DFT results

NbSi2 (space group P6222), Ti on Si's site
functional: RPBE + defect scattering theory
remark: not checked against measurements
isotropic average of the dilute-limit defect resistivity per at.%: 42.0 μΩ cm per at.%

ScAl2 (space group Fd-3m), vacant scandium site
functional: RPBE + dilute-defect thermodynamics
remark: not checked against measurements
effective energy of formation of the defect at low temperature, stoichiometric crystal: 1.83 eV

gas-phase electron-impact dissociative ionization e + Rh(SiH3)(CO)4 → Rh(CO)4⁺ + SiH3 + 2e
functional: B2GP-PLYP-D3(BJ)//ωB97X-D3(BJ)
remark: not checked against measurements
thermodynamic threshold (T = 0 K): 9.70 eV

amorphous hydrogenated carbon (a-C:H) containing 36 at.% hydrogen (C96H54 model), one Xe atom, at one cell's lowest site, centred 2.36 Å from the nearest atom of the undisturbed glass, closest contact Xe to H 2.67 Å
functional: rev-vdW-DF2 on r²SCAN+rVV10 geometries
remark: not checked against measurements; the glass is a bond-switching model
binding energy of the dissolved species in the host (free gas as zero, negative if bound): 0.60 eV

the reaction Cu(iPr-amd)* → Cu(CH3CH(CH3)NC(CH3)NC(CH3)CH3)* + H* on Cu(111), iPr-amd: N,N'-diisopropylacetamidinate
functional: harmonic transition-state theory on RPBE//rev-vdW-DF2
200 °C forward rate constant, log10(k/s⁻¹): 7.5
300 °C forward rate constant, log10(k/s⁻¹): 8.6
400 °C forward rate constant, log10(k/s⁻¹): 9.3
log10 of the site-normalized backward rate constant in s⁻¹ at unit coverages, 300 °C: 1.5
base-10 logarithm of the reactive sticking coefficient at 300 °C: -1.2

substrate-free Hf0.5Zr0.5O2 film 6 cation layers thick, cut parallel to the (001) plane of the non-polar Pbcn crystal, indexed on a 5.0 × 5.7 × 5.2 Å cell, Hf and Zr in alternate planes, with 2 H2O taken up on each face per 28 Å² cell
functional: r²SCAN+rVV10
remark: not checked against measurements
⟨dM–O⟩ for surface μ_3-O: 2.09 angstrom
average Bader charge on surface O atoms bonded to 3 cations: -1.33 e
mean OH–cation bond distance for surface OH with 1 cation neighbour: 2.05 angstrom
mean Bader charge qB of surface OH ligands bound to 1 metal centre: -0.68 e
mean bond distance from surface OH to its 2 neighbouring cations: 2.13 angstrom
average Bader charge of surface OH bonded to 2 cations: -0.69 e

silicon-rich hydrogenated amorphous silicon nitride (SiN:H) with 13% H (modelled as Si52N56H16), reaction Si-H + H2O → Si-OH + H2 of one molecule with one Si-H bond, at one 1.48 Å bond picked as typical, with the attacked Si bonded to 1 H, 2 N and 1 Si, and the leaving H to 1 Si, with the molecule beside it, before it reacts
functional: r²SCAN+rVV10
remark: the glass is a bond-switching model
q_Bader(attacked Si): 2.04 e
Bader charge on the leaving H atom: -0.66 e
AIM charge on the oxygen atom from the reactant molecule: -1.28 e
Bader charge q(H) of the transferred atom: 0.61 e

gallium monoarsenide, titanium substituting for gallium, in its lowest form at each charge
functional: HSE06
charge-state -1 relaxation volume, Fermi level pinned to the valence band edge: 8.1 Å3
relaxation volume of the defect with charge -1, electron chemical potential at the CBM: -10.7 Å3
dΔE_f/dε for (001) in-plane biaxial strain (positive in tension), q = -1, εF = 0 at the VBM: -42 meV/%
first derivative of the defect formation energy with respect to tensile strain, [110] uniaxial stress, q = -1, Fermi level pinned at the top of the valence band: -20 meV/%